First-principles data

YMnAl (Pnma, orthorhombic) was studied in r2SCAN, where its V/N equals 21.4 Å3/atom. Within r2SCAN, Sr₂Pt₂ZnAl (Ibam, orthorhombic) is found to have a stiffness coefficient c11 of 77.5 GPa, a stiffness coefficient c12 of 48.4 GPa, a stiffness coefficient c13 of 55.7 GPa, a stiffness coefficient c22 of 66.5 GPa, a stiffness coefficient c23 of 48.6 GPa and a stiffness coefficient c33 of 76.5 GPa. Li3Ce3TiS8 (R-3m) was studied in r2SCAN, where its V/N equals 22.5 Å3/atom. Within r²SCAN+U, Mo₉O₂₅ (Pc, monoclinic) is found to have a formation energy from the elements of -1.92 eV atom⁻¹. Ta2VRh (P4/mmm) was studied in r2SCAN, where its volume-normalized absorption cross section of a small nanosphere in water (400–700 nm) equals 13 μm²/μm³ and its volume-normalized absorption cross section of a small nanosphere in water (700–1350 nm) equals 3.6 μm²/μm³. Within r2SCAN, Fe4Ni15Pt (P4/mmm) is found to have a ρλ along the worst axis of 12.8 ×10⁻¹⁶ Ω m² and a transport spin polarization of 72 %. Within r2SCAN, LuWO₄Cl (P-1, triclinic) is found to have a stiffness coefficient c11 of 111 GPa, a stiffness coefficient c12 of 77.3 GPa, a stiffness coefficient c13 of 44.9 GPa, a stiffness coefficient c22 of 144 GPa, a stiffness coefficient c23 of 51.7 GPa and a stiffness coefficient c33 of 103 GPa. Y₂Pt₂Bi (P4/mbm, tetragonal) was studied in r2SCAN, where its modulus of rigidity (G) equals 35.2 GPa, its Young's modulus equals 94.6 GPa, its Poisson's coefficient ν equals 0.34, its ρ_calc equals 11.3 g/cm^3, its bulk modulus of elasticity equals 101 GPa and its elastic anisotropy (universal index) equals 0.09. Na₃AgPu₂S₆ (C2/m, monoclinic) was studied in r2SCAN, where its electron density-of-states effective mass equals 9.5 m_0, its effective density of states in the conduction band at 300 K equals 7.3e+20 per cm³, its energy separation to the next conduction band of the same spin equals 0.00 eV, its energy offset to the CBM of the other spin channel equals 1.36 eV, its valence-band hole effective mass equals 1.6 m_0 and its valence band DOS mass equals 1.7 m_0. Sr2Pd2Ga (Fdd2) was studied in r2SCAN, where its volume-normalized absorption cross section of a small nanosphere in water (400–700 nm) equals 30 μm²/μm³ and its volume-normalized absorption cross section of a small nanosphere in water (700–1350 nm) equals 5.6 μm²/μm³. Sr₂HgF₆ (Immm, orthorhombic) was studied in r2SCAN, where its stiffness coefficient c11 equals 122 GPa, its stiffness coefficient c12 equals 56.6 GPa, its stiffness coefficient c13 equals 67.5 GPa, its stiffness coefficient c22 equals 135 GPa, its stiffness coefficient c23 equals 58.2 GPa and its stiffness coefficient c33 equals 124 GPa. SiO2 (R-3) was studied in r2SCAN, where its Bader volume averaged over Si sites equals 2.7 Å^3 and its Bader volume averaged over O sites equals 18.5 Å^3. Within r²SCAN+rVV10, Rb₂N₂Se (C2/c, monoclinic) is found to have an electron effective mass along the b axis of 1.4 m_0, a me* at 8° from [101] of 1.4 m_0 and a me* at 8° from [10−1] of 1.9 m_0. Fe2P-type BaI₂ was studied in r²SCAN+rVV10, where its stiffness coefficient c11 equals 41.5 GPa, its stiffness coefficient c12 equals 22.0 GPa, its stiffness coefficient c13 equals 19.5 GPa, its stiffness coefficient c33 equals 33.7 GPa and its stiffness coefficient c44 equals 15.3 GPa. Within HSE06, Ag5AuF4 (Cm) is found to have a calculated minimum direct band gap of 2.11 eV, a calculated band gap with SOC of 1.91 eV and a calculated smallest same-k valence-to-conduction gap with SOC of 2.00 eV. Within r²SCAN+rVV10, Ba2Rh2Ga (R-3m) is found to have a Ga 4p orbital occupancy per atom of 2.4 and a normalized first moment of the occupied Ga 4p projected density of states about EF of -2.71 eV.